Computed values

Task: estimate the r2SCAN+rVV10 result for the Al$_{\mathrm{Sc}}$ defect (site 2 of 2) in monoclinic LaY$_3$Sc$_4$O$_{12}$ (space group #6) (1 out of 8).
Answer: computed largest gap near E$_F$ 4.859 eV and computed energy gap between occupied and unoccupied states 4.859 eV

Task: estimate the PBEsol result for the Al$_{\mathrm{Mo}}^{0}$ defect (next to 12 Al) in orthorhombic WMo$_3$Cu$_2$Al$_{10}$ (space group #65) (32-atom supercell, elemental reference states).
Answer: E$_{form}$ 2.13 eV

Q: What does HSE06+D3 give for a sheet of rhombohedral WSTe (space group #160) (1L nanosheet)?
A: The computed band gap is 1.88 eV.

Task: estimate the sX-LDA result for CuGaSiO4 (space group I212121).
Answer: computed largest gap near E$_F$ 2.780 eV and computed energy gap between occupied and unoccupied states 2.780 eV